First-principles data

## OH-terminated α-cristobalite SiO$_2$(101) with 4.9 single Si-OH groups per nm², band of the bend of CH bonded to two C and Ru (mixed with the skeletal bend at CH bonded to two C and Ru; the 5th highest in wavenumber of 8 such; one mode per cell) at the reacting site after the step Ru(chd)(CO)3 → Ru(chd)(CO)2* + CO (chd = 1,3-cyclohexadiene), in-plane cell area of 1.6 nm²
r²SCAN+rVV10 results
remark: such values missed their lab check in r2SCAN+rVV10; the product may have lower forms
harmonic frequency: 1028 1/cm